{"formula": "Ru(0001) with O adatoms occupying 25% of the hcp hollow sites in a (2×2) array", "case": "reaction HfCl4 → HfCl3* + Cl* at a full inhibitor layer of butanethiol (bound by BuSH → C4H9S* + ½ H2; 5.7 per nm²), supercell area of 1.76 nm²", "xc": "r2SCAN+rVV10", "remark": "the inhibitors move aside, over an unknown barrier", "Bader net atomic charge of the reacting Ru at the saddle point [e]": 0.40, "Bader net atomic charge of the reacting O at the saddle point [e]": -1.14, "Bader net atomic charge of the reacting Hf at the saddle point [e]": 2.45, "Bader net atomic charge of the reacting Cl at the saddle point [e]": -0.50}